AgCuCoSn (F-43m), at 10 GPa
functional: r2SCAN
remark: doubtful
total magnetic moment per atom: 0.4 Bohr magnetons per atom